DFT results

DFT (r2SCAN) run on sapphire (aluminum oxide), substitutional lithium impurity at the aluminum site, charge -2, atom: Al with 6 O at 1.88 to 1.94 Å, 2.7 Å from the defect finished: ground-state Bader charge of Al = 2.51 e, Al Bader charge variation ΔQ with respect to the perfect lattice = 0.00 e
hybrid DFT (HSE06) run on diamond cubic Si (Fd-3m), C on Si's site next to a vacancy of Si, charge -1, spin 1/2, about Cs symmetry, nucleus: Si with 4 Si at 2.34 to 2.38 Å, 5.91 Å from the atom with the most spin, mean of 2 alike (remark: the isotropic part lacks core polarization) finished: ²⁹Si isotropic hyperfine coupling constant = -17.8 MHz, anisotropic part b of the silicon-29 hyperfine interaction (where A∥ = a + 2b) = -3.40 MHz
r2SCAN with HSE06 band edges run on zinc-blende GeSi, substitutional bromine impurity at the germanium site, growth conditions chosen to minimise the dopant's formation energy, chemical potentials of -1.15 eV (Br) and 0 eV (Ge) referenced to the elements (remark: the defect may not keep this charge in a larger cell; not checked against measurements) finished: formation energy at the VBM for charge state +3 = 4.29 eV
DFT (r2SCAN) run on rhombohedral LAO (R-3c, no. 167), substitutional copper impurity at the aluminum site, ground-state structure at each charge state q (remark: rough, as the host's stress is far from linear; the supercell may bias an open shell's anisotropy; not checked against measurements) finished: algebraically smallest eigenvalue of P_ij, the elastic dipole tensor, in the 0 charge state (positive if the crystal expands) = 3.7 eV, intermediate eigenvalue of the elastic dipole tensor in charge state 0 (positive for lattice expansion) = 5.3 eV, largest eigenvalue of the defect force-dipole tensor at charge 0 (positive when the defect expands the lattice) = 5.3 eV
DFT-PBEsol run on polar orthorhombic (Pca21) HfO2 with Mg on 3.12% of the cation sites and compensating vacancies on 1.56% of the O sites, stress-free, one quasi-random Hf31MgO63 cell, single domain, axis 1 the long one and 3 along the polarization as counted from fluorite (remark: not checked against measurements) finished: C11 = 374 GPa, C22 = 385 GPa, C33 = 385 GPa, C23 = 128 GPa, C13 = 115 GPa, C12 = 145 GPa
r2SCAN on r2SCAN+rVV10 geometries run on pristine β-Si3N4(0001), F atom (in F4W; bonded to W, and to Si of the surface) of reacted WF6 (split into F4W (on N and Si) and 2 × F (on Si)), surface coverage 0.67 nm⁻² (remark: the surface is metastable, as it has a lower form; other products may be lower) finished: ground-state Bader charge of F = -0.82 e, F Bader charge (core-hole state, incl. hole charge) = -0.07 e, Bader electrons gained by the adsorbate upon core-hole creation (overestimates the charge transfer) = 0.24
DFT (LDA) run on rutile phase of TiO2, (111) film biaxially strained by -0.5%, space group C2/m, indexed on the ideal rutile cell with a ≤ b (remark: the same calculation in PBEsol on the r2SCAN+rVV10 structure missed its lab check) finished: ε_∞ along a = 7.47, high-frequency relative permittivity ε_∞ in the b direction = 7.47, electronic (ion-clamped) permittivity along c = 8.84
RPBE//rev-vdW-DF2 run on CH3CH(CH3)NCHCHNH adsorbed on Ni/Si-terminated NiSi(111) (remark: the same calculation in rev-vdW-DF2 missed its lab check; the surface itself rearranges) finished: surface binding energy of the adsorbate, E_b (negative if bound) = -1.89 eV, formation energy referenced to gas-phase CH4, NH3 and H2 = 5.41 eV
scalar-relativistic r2SCAN run on neutral Ti atom interacting with a neutral Se atom in vacuum, for the lowest-energy unrestricted determinant found finished: expectation value of the total spin-squared operator S² at r = 0.25 Å = 0.00, expectation value of the total spin-squared operator S² at r = 0.3 Å = 0.00, expectation value of the total spin-squared operator S² at r = 0.35 Å = 0.00, expectation value of the total spin-squared operator S² at r = 0.4 Å = 0.00, expectation value of the total spin-squared operator S² at r = 0.45 Å = 0.00, expectation value of the total spin-squared operator S² at r = 0.5 Å = 0.00
rev-vdW-DF2//PBE0-D3(BJ) run on gas-phase reaction SiI3N(CH3)2 → SiI3NCH3 + CH3 (remark: not checked against measurements; a structure keeps a stray imaginary mode) finished: reaction enthalpy Δ_rH at T = 298 K = 341.4 kJ/mol
ωB97X-D3(BJ) run on gaseous IrH(CO)2⁺, doublet, cation of: dicarbonylhydridoiridium finished: R_Ir–H = 1.532 Å, central atom–ligand distance d(Ir–C) = 1.984 Å, angle subtended at Ir by two C atoms = 174 deg, θ(C–Ir–H) = 87 deg
r2SCAN ΔSCF on r2SCAN+rVV10 geometries run on bare TiN(100), Hf atom (bonded to 4 Cl, and to N of the surface) of intact adsorbed HfCl4, coverage 0.86 per nm² (remark: not checked against measurements; less sure for a transition metal in a compound) finished: ΔBE(Hf 4f7/2) vs. Hf bonded to 4 Cl in gas-phase HfCl4, after adding the work function Φ of the adsorbate-free surface = -5.54 eV, hafnium 4f7/2 chemical shift (initial-state part, relative to hafnium bonded to 4 Cl in HfCl4 vapour, after adding the work function of the surface without adsorbates) = -2.28 eV, core-hole screening part of ΔE_B(Hf 4f7/2) relative to Hf coordinated by 4 Cl in HfCl4(g), with the adsorbate-free work function Φ added = -3.26 eV
HSE06 ΔSCF on r2SCAN+rVV10 geometries run on monoclinic HfO2(001) hydroxylated to 7.6 bridged OH groups/nm², Hf atom (in Cl3Hf; bonded to 3 Cl, and to 3 O of the surface) of the adsorbed product of the step O-H* + HfCl4 → O-HfCl3* + HCl, surface coverage 0.95 nm⁻² (remark: its lab check passed, but had no case like this; the product may have lower forms; less sure for a transition metal in a compound) finished: ΔBE(Hf 4f7/2) vs. the substrate peak = 0.56 eV
RPBE on rescaled r2SCAN geometries run on V (vanadium) (Im-3m, no. 229), bound vacancy–nitrogen pair, N adjacent to 5 V (remark: not checked against measurements; run without spin, though r2SCAN would give the crystal moments; a site further from the vacancy may bind it more) finished: binding energy of interstitial nitrogen to the vacancy excluding ZPE (positive for attraction) = -0.05 eV, E_b(N–vacancy) for interstitial N (positive = bound, incl. r²SCAN ZPE) = -0.04 eV
transition-state theory on r2SCAN+rVV10 run on bare Cu(111), reaction Mo(MeCp)(CO)2(NO) → Mo(MeCp)(CO)2* + NO* (Mo(MeCp)(CO)2(NO) = dicarbonyl(methylcyclopentadienyl)(nitrosyl)molybdenum), 0.88 nm² cell, gas at 10 Pa (remark: this method missed its lab check on sticking probabilities; a structure isn't fully relaxed; the product can fall back, so it assumes a further step that takes 1 s) finished: log10 of the net turnover frequency in s⁻¹ at 150 °C, neglecting competing reactions = 0.4, log10 of the net turnover frequency in s⁻¹ at 250 °C, neglecting competing reactions = -2.0, log10 of the net turnover frequency in s⁻¹ at 350 °C, neglecting competing reactions = -4.0, log10 of the net turnover frequency in s⁻¹ at 450 °C, neglecting competing reactions = -5.4
r2SCAN ΔSCF on r2SCAN+rVV10 geometries run on clean Ir(111) surface, F atom (in F5Mo; bonded to Mo; one of 3 alike) of the adsorbed product of the step MoF6 → MoF5* + F*, surface coverage 0.98 nm⁻² (remark: its lab check passed, but had no case like this; the product may have lower forms) finished: Fermi-referenced F 1s XPS binding energy calibrated to a single measured peak = 683.63 eV
RPBE-D3//r2SCAN+rVV10 run on CF2 on GaN(0001) with 75% of top Ga sites capped by NH2 and 25% by NH3, coverage 0.95 per nm², reacted: CHF2 (with H from the surface, on N) (remark: not checked against measurements; the slab has an unscreened polarization field; other products may be lower) finished: reactive adsorption energy E_ads vs. gas-phase adsorbate (more negative = stronger binding) = -2.40 eV
scalar-relativistic ωB97M-V run on neutral Ti atom interacting with a neutral Y atom in vacuum, energy: CM frame, scattering: classical, potential: repulsive part, state: lowest found (remark: not checked against measurements) finished: elastic momentum-transfer cross section Q_m at 100 eV = 4.02 Å², elastic momentum-transfer cross section Q_m at 300 eV = 2.47 Å², elastic momentum-transfer cross section Q_m at 1000 eV = 1.30 Å², elastic momentum-transfer cross section Q_m at 3000 eV = 0.637 Å²
optB88-vdW//rev-vdW-DF2 run on Ru(tmm)(CO)2 adsorbed on Ru(10-11), tmm: trimethylenemethane (remark: the same calculation in rev-vdW-DF2 missed its lab check) finished: formation energy (reference phases: Ru(s), CH4(g), H2O(g), H2(g)) = 4.49 eV
B3LYP-D4/C-PCM with no outer waters run on [CrF5(H2O)]²⁻ dianion in the aqueous phase, quartet state, octahedral geometry finished: harmonic frequency of the highest-energy normal mode = 3809 1/cm
hybrid DFT (HSE06) run on hexagonal palladium silicide, r2SCAN lattice parameters and atomic positions finished: ρλ along the a axis at constant λ = 22.9 ×10⁻¹⁶ Ω m², resistivity–mean free path product for transport along c, constant-λ approximation = 14.2 ×10⁻¹⁶ Ω m², resistivity × mean free path (constant MFP, based on direction-averaged conductivity) = 19.0 ×10⁻¹⁶ Ω m²
hybrid DFT (HSE06) run on 3C-silicon carbide, substitutional cobalt impurity at the silicon site, ground-state structure at each charge state q (remark: not checked against measurements) finished: relaxation volume in charge state 0 = 1.2 Å^3, biaxial strain coefficient of the defect formation energy ((001) plane, tensile positive), lowest value over all orientations, charge state 0 = -68 meV/%, biaxial strain coefficient of the defect formation energy ((001) plane, tensile positive), highest value over all orientations, charge state 0 = 67 meV/%, dE_f/dε for uniaxial stress ∥ [110] (ε > 0 in tension, q = 0, min. over orientations) = -36 meV/%, dE_f/dε for uniaxial stress ∥ [110] (ε > 0 in tension, q = 0, max. over orientations) = 35 meV/%
ωB97M-V//ωB97X-D3(BJ) run on gas-phase dissociative ionization e⁻ + SiH2(OMe) → SiH2⁺ + OCH3 + 2 e⁻ (remark: not checked against measurements) finished: thermodynamic threshold (T = 0 K) = 12.60 eV
scalar-relativistic r2SCAN run on neutral Y atom interacting with a neutral Hf atom in vacuum, lowest state found, E_int/V_nn, with V_nn the nuclear repulsion energy (remark: not checked against measurements) finished: screening function of the repulsive pair potential at 0.8 Å = 0.0114, screening function of the repulsive pair potential at 0.9 Å = 0.00785, screening function of the repulsive pair potential at 1 Å = 0.00544
r2SCAN+rVV10 run on lone Co atom on a substrate-free h-BN monolayer with a four-atom hole left by taking out one B and its three nearest neighbours, adsorption configuration, supercell of 68 atoms excluding the adatom finished: E_HOMO vs. vacuum level on the side with the atom = -3.48 eV, ε_LUMO relative to E_vac on the atom's side = -2.16 eV
DFT (r2SCAN) run on boron-doped wurtzite GaN (20.8% of cation sites), zero stress, one Ga38B10N48 special quasirandom structure (SQS) (remark: not checked against measurements; functionals disagree widely) finished: k_t^2 = 0.0 %
ωB97M-V/SMD//B3LYP-D4 run on the second intermediate in the aqueous cleavage of the Si-O bond of SiH(OH)2-OSiH3 (a cluster model of hydrogen silsesquioxane) by H3PO4, 3 further explicit waters, etchant at 1 mol/L, associative path; at this point: adduct finished: Si–O(leaving group) Wiberg bond index = 0.35, IAO net charge q(Si) of the central atom = 1.63 e, q_IAO(leaving O) = -0.85 e
RPBE + harmonic transition-state theory on rescaled r2SCAN geometries and vibrations run on TaN (P-62m), F migration by the interstitial mechanism, on the way F takes a site of N and pushes that atom out, in the fastest direction, along [001] (remark: not checked against measurements; a lower path may have been missed) finished: base-10 logarithm of the diffusivity D (m²/s) at 100 °C = -60.7, base-10 logarithm of the diffusivity D (m²/s) at 400 °C = -36.2, base-10 logarithm of the diffusivity D (m²/s) at 800 °C = -24.9, apparent activation energy of the diffusion coefficient at 400 °C = 4.06 eV, log₁₀[D₀/(m² s⁻¹)] at 400 °C = -5.8
PBEsol ΔSCF on r2SCAN+rVV10 geometries run on α-cristobalite SiO2(101) surface with 4.9 single silanol groups per nm², surface O atom (bonded to H, and to C of the adsorbate; accepting an H bond from O, donating an H bond to O; 1.2 Å above the adsorbate-free surface's top heavy atom) beside reacted MeCHO (turned into C2H5O2 (with OH from the slab, on Si)), surface coverage 0.61 nm⁻² (remark: its lab check passed, but had no case like this; other products may be lower) finished: O 1s XPS peak position on a binding-energy scale zeroed at the adsorbate-free surface's vacuum level and calibrated with one measured line = 538.57 eV, ΔBE(O 1s) vs. the substrate peak = 0.62 eV
rev-vdW-DF2 run on CH3NCH_ads → CH2NCH_ads + H_ads on silicon-terminated NiSi2(111) (remark: not checked against measurements; the surface itself rearranges) finished: reaction energy for separately adsorbed reactants and products = 0.31 eV
r2SCAN+rVV10//rev-vdW-DF2 run on cyclo[CH2CH2CHCHCH2CHCHCH]* → cyclo[CH2CHCHCHCH2CHCHCH]* + H* on Si-terminated PtSi(011) (b < a < c) (remark: the same calculation in rev-vdW-DF2 missed its lab check; the surface itself rearranges) finished: intrinsic activation energy of the surface step, from the adsorbed reactant = 0.92 eV
hybrid DFT (HSE06) run on rutile germania (P42/mnm, no. 136), substitutional titanium impurity at the germanium site (remark: less sure for a partly filled d or f shell; the host's gap may be too narrow; this method missed its lab check) finished: (1-/0) thermodynamic transition level above the valence band edge = 3.58 eV, (1-/0) thermodynamic transition level below the conduction band edge = 0.22 eV